Computed values

CHCHCH adsorbed on the Al/Cu-terminated (001) surface of η2-CuAl, indexed with b < c < a was studied in rev-vdW-DF2, where its minimum adsorbate–surface C–Al distance equals 2.03 Å, its minimum adsorbate–surface C–Cu distance equals 2.09 Å, its C-H bond length of the adsorbed species equals 1.10 Å and its max. C-C bond length (adsorbate) equals 1.43 Å. Within rev-vdW-DF2, CH3 adsorbed on Al-terminated θ-CuAl2(001) precovered with 3.8 (Cp) per nm² (1.83 nm² cell) (remark: the surface itself rearranges; the search may have missed a lower arrangement of the layer) is found to have a minimum adsorbate–surface C–Al distance of 1.99 Å and a longest C–H bond in the adsorbed species of 1.10 Å. cyclo[CH₂CH₂CH₂CH₂CH]/Ni₂Al₃(10-11) adsorption system (Al-terminated surface) was studied in rev-vdW-DF2, where its minimum adsorbate–surface C–Al distance equals 2.03 Å and its max. C-C bond length (adsorbate) equals 1.55 Å. Within rev-vdW-DF2, CH3N(CH2)CH2 adsorbed on Al-terminated NiAl(100) is found to have a minimum adsorbate–surface C–Al distance of 2.05 Å, a minimum adsorbate–surface N–Al distance of 2.03 Å and a longest C–N bond in the adsorbed species of 1.52 Å.